Computed values

InOF [Fddd, no. 70] was studied in r2SCAN, where its calculated Kane energy parameter of the lowest vertical band-to-band transition equals 0.87 eV. Within r2SCAN, BaTi2O5 [C2/m, no. 12] is found to have a calculated Kane energy parameter of the lowest vertical band-to-band transition of 0.19 eV. Within r2SCAN+rVV10, TcF7 [Aea2, no. 41] is found to have a calculated Kane energy parameter of the lowest vertical band-to-band transition of 0.01 eV. delafossite CuGaO2 (gap: HSE06, wavelength: 290, thickness: 500) was studied in r2SCAN+rVV10, where its calculated Kane energy parameter of the lowest vertical band-to-band transition equals 0.00 eV.